First-principles data

r2SCAN+rVV10 run on BaAg5(11-21) (P6/mmm) deposited on zirconium carbide (100) (Fm-3m) finished: interface separation energy = 1.64 J m-2, shortest interatomic distance across the interface = 2.19 Å, ΔΦ (BaAg5 relative to ZrC) = -0.66 eV
r2SCAN+rVV10 run on tantalum nitride (10-11) (P-62m) deposited on hafnium oxide (100) (P4_2/nmc) (remark: this method failed a lab check: work of separation) finished: interface separation energy = 1.90 J m-2
r2SCAN+rVV10 run on vanadium(100) (Im-3m) deposited on tellurium(10-10) (P3_121) (remark: this method failed a lab check: work of separation) finished: interface separation energy = 3.06 J m-2
a dielectric-dependent hybrid + spin-orbit coupling run on PbZrxSn1−xO3 (x = 0.25)/barium zirconate heterostructure, pseudomorphic on BaSn0.75Ti0.25O3(001) (remark: this method failed a lab check: barrier for electrons) finished: CBM of BaZrO3 relative to PbZr0.25Sn0.75O3 = 0.803 eV
r2SCAN run on Hf2Ni/silicon(111) Schottky junction finished: energy per unit interface area = -0.33 J m-2
r2SCAN+rVV10 with HSE06 band edges run on disilicon dinitride oxide (110) (Cmc2_1) covered by hafnium(10-10) (P6_3/mmc) (remark: this method failed a lab check: a barrier's change between two metals on one substrate) finished: electron barrier height = 3.11 eV, hole barrier height = 3.54 eV
HSE06 + spin-orbit coupling run on AlxGa1−xN (x = 0.0625)/AlxGa1−xN (x = 0.5625) heterostructure, pseudomorphic on GaN(0001) (remark: this method failed a lab check: barrier for holes) finished: VBM of Al0.0625Ga0.9375N relative to Al0.5625Ga0.4375N = 0.289 eV
r2SCAN+rVV10 run on Ga2AsP(100) (P-4m2) [zincblende (110)] deposited on lanthanum aluminate (110) (Pm-3m) finished: interface separation energy = 1.57 J m-2, shortest interatomic distance across the interface = 1.96 Å, interface dipole potential step ΔV = 1.64 eV
r2SCAN+rVV10 run on disilicon dinitride oxide (010)–cadmium(0001) interface finished: interfacial separation = 2.38 Å
r2SCAN+rVV10 with HSE06 band edges run on single-layer molybdenum disulfide/niobium nitride (100) (remark: this method failed a lab check: a barrier's change between two contacts, against spectra) finished: electron barrier height = 0.268 eV, hole barrier height = 1.81 eV
r2SCAN with HSE06 band edges run on diplatinum silicide/gallium arsenide (001) Schottky junction (remark: this method failed a lab check: a barrier's change between two contacts on one III–V crystal; this method failed a lab check: a barrier's change between two nitrides or other such compounds on Si or Ge) finished: electron barrier height = 0.93 eV, hole barrier height = 0.30 eV
HSE06 + spin-orbit coupling run on AlAs1−xSbx (x = 0.6875)/GaP1−xSbx (x = 0.875) heterostructure, pseudomorphic on Al0.5Ga0.5Sb(001) finished: CBM of GaP0.125Sb0.875 relative to AlAs0.3125Sb0.6875 = -0.395 eV, VBM of AlAs0.3125Sb0.6875 relative to GaP0.125Sb0.875 = -0.502 eV, calculated band gap of AlAs0.3125Sb0.6875 = 1.328 eV, calculated band gap of GaP0.125Sb0.875 = 0.432 eV
r2SCAN+rVV10 run on single-layer tungsten disulfide/Ta2Se finished: work of separation without relaxation = 0.346 J m-2, interfacial spacing = 3.297 Å, WF of the contact = 3.759 eV, change in E_vac after adding the 2D layer = 0.315 eV
r2SCAN with HSE06 band edges run on hafnium/silicon(001) Schottky junction finished: electron barrier height = 0.12 eV, hole barrier height = 1.00 eV; vs measured: Hf on Si: Schottky barrier for electrons 0.58 eV (300 K, n-type, highest reported value), Schottky barrier for holes 0.6 eV (p-type)
r2SCAN with hybrid band edges run on a-B0.9Ti0.1O1.55/single-layer molybdenum disulfide gate stack (remark: a learned potential made the glass; this method failed its lab check) finished: CBM of B0.9Ti0.1O1.55 relative to MoS2 = 2.406 eV, VBM of MoS2 relative to B0.9Ti0.1O1.55 = 4.178 eV
r2SCAN+rVV10 with HSE06 band edges run on Pnma Bi2S3(100) on P63cm YInO3(11-20) finished: VBM of Bi2S3 relative to YInO3 = 0.86 eV
r2SCAN+rVV10 run on aluminum fluoride (10-14) (R-3c) deposited on gallium phosphide (110) (F-43m) finished: interface separation energy = 0.66 J m-2, shortest interatomic distance across the interface = 2.06 Å, interface dipole potential step ΔV = 1.31 eV
r2SCAN with HSE06 band edges run on crystalline WAlN2 on amorphous HfO2 (remark: a learned potential made the glass; doubtful) finished: hole barrier height = 4.059 eV
r2SCAN+rVV10 run on tantalum pentoxide (111)–thallium(0001) interface finished: interfacial separation = 2.19 Å
r2SCAN+rVV10 run on C49-structured titanium disilicide (111)–tin(100) interface finished: work of interfacial separation per unit area = 1.20 J m-2, min(W_sep, 2γ_metal) = 1.19 J m-2, wetting angle = 0 deg, interfacial separation = 2.09 Å
r2SCAN run on hafnium disilicide/silicon(111) Schottky junction, with W segregation finished: energy per unit interface area = 1.09 J m-2
r2SCAN+rVV10 run on Al-ended titanium aluminum carbide 312 (0001)–titanium(0001) interface finished: interfacial separation = 2.27 Å
r2SCAN run on ZrRh3/gallium nitride (10-10) Schottky junction finished: energy per unit interface area = 1.48 J m-2
r2SCAN run on HfMo gate on a-HfO2 (remark: a learned potential made the glass; this method failed a lab check: effective work function on HfO₂) finished: effective workfunction Φ_eff = 3.504 eV